Simulation summary

crystal, space group, method, mean atomic volume [Å3/atom]
CsLuCl2Br2, R3m, MACE-MPA-0 (machine-learned potential), 34.2
Ga4N3P, No. 160, PET-OMAD-S (machine-learned potential), 13.2